Simulation summary

Rh<sub>2</sub>RuSc<sub>3</sub> (P4/mmm) | r²SCAN | resistivity times mean free path along worst axis 13.6 ×10⁻¹⁶ Ω m²